Calculated properties

r2SCAN+rVV10 predicts that titanium cluster (n = 4) on a bare TiN(100) substrate (energetically preferred flat adsorption geometry) has a shortest Ti-Ti distance within the cluster of 2.61 Å, a shortest distance to a surface N atom of 1.93 Å, a net Bader charge on the cluster of 1.39 e, a net Hirshfeld spin moment on the cluster of 1.3 μB and an adhesion energy against the free cluster frozen in this shape (positive if bound) of 10.10 eV.
r2SCAN+rVV10 predicts that Ti6 cluster on Cu(111) (energetically preferred flat adsorption geometry) has a shortest Ti-Ti distance within the cluster of 2.40 Å, a shortest distance to a surface Cu atom of 2.40 Å, a net Bader charge on the cluster of 3.36 e, a net Hirshfeld spin moment on the cluster of 1.9 μB and an adhesion energy against the free cluster frozen in this shape (positive if bound) of 13.38 eV.
r2SCAN+rVV10 gives monolayer MoS<sub>2</sub> with an adsorbed Ti_6 cluster (lowest in energy among the heaped or upright isomers) a shortest Ti-Ti distance within the cluster of 2.51 Å, a shortest distance to a surface S atom of 2.27 Å, a net Bader charge on the cluster of 4.34 e, a net Hirshfeld spin moment on the cluster of 4.0 μB and an adhesion energy against the free cluster frozen in this shape (positive if bound) of 10.25 eV.
PBEsol gives Ti_6 on clean tetragonal W<sub>2</sub>N(001) (β-Mo<sub>2</sub>N structure) (energetically preferred flat adsorption geometry) (remark: the surface is metastable, as it has a lower form) a shortest Ti-Ti distance within the cluster of 2.67 Å, a shortest distance to a surface N atom of 1.93 Å, a net Bader charge on the cluster of 4.27 e, a net Hirshfeld spin moment on the cluster of 0.8 μB and an adhesion energy against the free cluster frozen in this shape (positive if bound) of 23.74 eV.
r2SCAN+rVV10 predicts that Ti_4/Si(100)-p(2×2), clean, asymmetric dimers (lowest in energy among the heaped or upright isomers) (remark: may include a change of the surface itself; an atom lies within the surface) has a shortest Ti-Ti distance within the cluster of 2.66 Å, a shortest distance to a surface Si atom of 2.52 Å, a net Bader charge on the cluster of 3.98 e, a net Hirshfeld spin moment on the cluster of 0.9 μB and an adhesion energy against the free cluster frozen in this shape (positive if bound) of 13.59 eV.